Simulation summary

At the DFT-r2SCAN level, a Zn atom (bonded to 4 O; 3.45 Å from the defect) at an O vacancy holding one H (charge +1; as H on metal; the missing O was bonded to 1 Ga and 2 Zn; nearest metals Ga at 1.7 Å, Zn at 1.8 Å, Zn at 2.4 Å, Zn at 3.3 Å and Zn at 3.4 Å) in amorphous InGaZnO4 of low density (5.53 g/cm³) (remark: not checked against measurements; a learned potential made the glass; without the cell's charged background, about 0.2 eV higher per unit of positive charge; with the core hole its sign may differ) shows a Zn 1s binding energy shift without final-state effects, relative to the Zn average in the defect-free film of 0.12 eV and a defect-induced initial-state shift in the Zn 1s binding energy of the same atom of 0.33 eV.